DFT results

Task: estimate the PBEsol result for B5PAs2Sb2 (Imm2).
Answer: formation energy 0.14 eV/atom

Task: estimate the PBEsol result for CaTl2I4 (C2/m).
Answer: formation energy -1.20 eV/atom

Task: estimate the PET-OMat-S (machine-learned potential) result for Co2Sn3 (P63/mmc).
Answer: formation energy -0.02 eV/atom

Task: estimate the r2SCAN result for CaS2 (Pna21) (remark: doubtful: it includes the strain energy of another functional's geometry).
Answer: formation energy -1.55 eV/atom

Task: estimate the HSE06 result for LiAg3C4N4S4 (P1) (remark: doubtful: it includes the strain energy of another functional's geometry).
Answer: formation energy 0.08 eV/atom

Task: estimate the r2SCAN+D3(BJ) result for Bi8TeSe3O2 (Pm).
Answer: formation energy -0.39 eV/atom

Q: What does PBEsol give for MgInBr3 (Pnma)?
A: The formation energy is -1.28 eV/atom.

Task: estimate the PBEsol result for Zr3Bi2As (Cmcm).
Answer: formation energy -0.69 eV/atom

Q: What does HSE06 give for Sc4PdAu2Ga (R-3m)?
A: The formation energy is -0.86 eV/atom.

Q: What does PET-OMAD-S (machine-learned potential) give for ScTiCu2Si2 (P21/m)?
A: The formation energy is -0.65 eV/atom.

Q: What does r2SCAN+D3(BJ) give for CO2 (Pbcn)?
A: The formation energy is -1.39 eV/atom.

Q: What does PBEsol give for MoAs (Cmcm)?
A: The formation energy is -0.21 eV/atom.

Task: estimate the LDA result for Nb3WCN2 (Imm2) (remark: doubtful: it includes the strain energy of another functional's geometry).
Answer: formation energy -0.93 eV/atom

Q: What does TM give for Si4CSn3 (Pmm2) (remark: doubtful: it includes the strain energy of another functional's geometry)?
A: The formation energy is 0.35 eV/atom.

Q: What does r2SCAN+D3(BJ)-ATM+SOC give for AuBF5 (P4/n) (remark: doubtful: it includes the strain energy of another functional's geometry)?
A: The formation energy is -2.12 eV/atom.

Task: estimate the PET-OMat-S (machine-learned potential) result for CoNi5 (P4/mmm).
Answer: formation energy 0.00 eV/atom